Simulation summary

Within r2SCAN+D4, cubic Y$_4$As$_3$ (I$\bar{4}$3d, no. 220) is found to have a density of 5.86 g/cm³, an energy above competing phases of 101 meV/atom and a states at Fermi level of 0.91 per eV per atom.
Within r2SCAN+rVV10, monoclinic CuMnGaS$_3$ (Cm, no. 8) is found to have a density of 4.08 g/cm³, an energy above competing phases of 23 meV/atom and a cohesive energy of 4.12 eV/atom.
NaCl-type GdSb was studied in r2SCAN+rVV10, where its density equals 7.64 g/cm³, its energy above competing phases equals -214 meV/atom, its cohesive energy equals 4.90 eV/atom and its states at Fermi level equals 0.12 per eV per atom.
Within GGA-PBEsol, cubic Ta$_{63}$NbN$_{64}$ (Fm$\bar{3}$m, no. 225) is found to have a density of 15.31 g/cm³, an energy above competing phases of 296 meV/atom and a states at Fermi level of 0.40 per eV per atom.
Within r²SCAN, CaMgAu (Pnma) is found to have a density of 6.15 g/cm³, an energy above competing phases of -46 meV/atom, a cohesive energy of 3.09 eV/atom and a states at Fermi level of 0.47 per eV per atom.
In the lab, TiP2 (phase not stated) shows a density of 4.272 g/cm³ (X-ray). Within r2SCAN+rVV10, orthorhombic TiP$_2$ (Pnma, no. 62) is found to have a density of 4.31 g/cm³, an energy above competing phases of -30 meV/atom, a cohesive energy of 4.92 eV/atom and a states at Fermi level of 0.20 per eV per atom.
Ba3Ti3O8 (Cmmm) was studied in r²SCAN, where its density equals 5.91 g/cm³, its energy above competing phases equals 18 meV/atom, its cohesive energy equals 6.31 eV/atom and its states at Fermi level equals 0.22 per eV per atom.
Within r²SCAN, tetragonal ZrNi$_4$As$_2$ (P4$_2$/mnm, no. 136) is found to have a density of 8.58 g/cm³, an energy above competing phases of -14 meV/atom, a cohesive energy of 4.86 eV/atom and a states at Fermi level of 0.74 per eV per atom.
orthorhombic VFe$_4$ (Fmmm, no. 69) was studied in r²SCAN, where its density equals 7.72 g/cm³, its energy above competing phases equals 83 meV/atom, its cohesive energy equals 4.68 eV/atom and its states at Fermi level equals 0.69 per eV per atom.
As measured, LiGaSe2 (Pna21) has a density of 4.24 g/cm³ (single crystal, calculated from X-ray cell). Within r²SCAN, orthorhombic LiGaSe$_2$ is found to have a density of 4.15 g/cm³, an energy above competing phases of -81 meV/atom and a cohesive energy of 3.42 eV/atom.
Within r²SCAN, K2CuCl3 (Pnma) is found to have a density of 2.67 g/cm³, an energy above competing phases of 2 meV/atom and a cohesive energy of 3.28 eV/atom.
AgMnBr4 (P21/c) was studied in r2SCAN+rVV10, where its density equals 5.02 g/cm³, its energy above competing phases equals 21 meV/atom and its cohesive energy equals 2.85 eV/atom.